Simulation summary

Q: What does hybrid DFT (HSE06) give for a Zn atom (bonded to 3 O at 1.84 to 2.02 Å; 2.2 Å from the defect's centre; 7.0 Å into the amorphous In3GaZn2O8 from the other interface) at an O vacancy (charge +2; 6.8 Å into the amorphous In3GaZn2O8 from the interface) in a stack of amorphous Al2O3 on amorphous In3GaZn2O8 (remark: one small model of the interface; includes a wider rearrangement of the stack; an unsure alignment)?
A: The IAO-derived net atomic charge q(Zn) in the ground state is 1.49 e.